We ran PBEsol on ZrTiSi2 (Pmn21) (-3% uniaxial strain along [001], other dimensions held) and found that its mean nearest-neighbour distance is 2.499 Å, its shortest Zr nearest-neighbour distance is 2.627 Å and its distance from Zr to its farthest first-shell neighbor is 2.881 Å.

When Sc5YN6 (C2/m) is calculated with PET-OMat-S (machine-learned potential) (remark: without LO-TO splitting), the maximum zone-center phonon frequency (no LO-TO splitting) is 639 cm⁻¹.